Computed values

## ε-indium monoselenide, -2% equibiaxial strain in (0001)
PBE+D3(BJ) results
energy relative to the unstrained structure: 6.508 meV/atom
mean in-plane stress σ_∥ (positive = tensile): -1.671 GPa

## InGaTe2, sheet
PBEsol results
remark: doubtful
valence band maximum below the vacuum level: 5.38 eV

## hexagonal gadolinium chloride, +1% uniaxial deformation along [0001]
LDA results
maximum local spin moment: 6.934 μ_B

## 4H-zinc sulfide in No. 186, -4.5% equibiaxial strain in (0001)
HSE06@PBE results
theoretical bandgap: 3.16 eV
experiment: unstrained ZnS (4H, P63mc): band gap 3.85 eV

## cubic FeCoCuPb in No. 216
PBE results
ΔH_f: 0.39 eV/atom

## orthorhombic Hg3SeTe2 in No. 44
TPSS results
cell volume per atom: 34.6 Å³ per atom

## HfAu in Pm-3m
PBEsol results
mean Fermi velocity ⟨v_F⟩: 3.767 10⁵ m/s

## orthorhombic ZrWC in No. 46
PBEsol results
DOS within ~0.4 eV of E_F: 0.476 states/eV per atom

## tetragonal HfZr2SnS8 in No. 82, under 1 GPa
PET-MAD-S 1.6 (machine-learned potential) results
cell volume per atom: 20.8 Å³ per atom

## Zr4S3Se5 in P3m1, on the lattice of Pt4S3Se5
rev-vdW-DF2 results
DOS within ~0.4 eV of E_F: 0.162 states/eV per atom

## Cs2Se in P63/mmc
PBE+D3 results
incompressibility: 15 GPa

## B3 beryllium selenide, -2.4% uniaxial deformation along [111]
GW (G0W0 from LDA) results
theoretical minimum vertical band gap: 5.444 eV
experiment: unstrained BeSe (zincblende, F-43m): smallest direct gap 5.5 eV (direct gap at zone centre)